Within HSE06 on r2SCAN+rVV10 geometries, a free-standing (100) film of 6 cation layers cut from polar orthorhombic (Pca21) HfO2 (polar axis c, at -1.5% biaxial strain, bare) (remark: not checked against measurements; the k-mesh can miss a band edge) is found to have an electron affinity E$_{vac}$ − E$_{C}$ (bulk E$_{C}$, avg. of both faces) of 2.75 eV.